{"formula": "monoclinic HfO2", "case": "substitutional Ti on the Hf site", "xc": "r2SCAN meta-GGA", "distance from the Ti atom to its nearest neighbour, O (charge -2) [Å]": 2.12, "displacement of the Ti atom from the lattice site (charge -2) [Å]": 0.05}